Within VASP (PBEsol, Makov-Payne), fourfold vacancy in HfO2 at Δμ(O) = −2 eV is found to have a depth of the first electron of 1.83 eV, a relaxation energy of the first electron of 1.11 eV, a correlation energy U of 0.350 eV and a binding energy of 0.000 eV.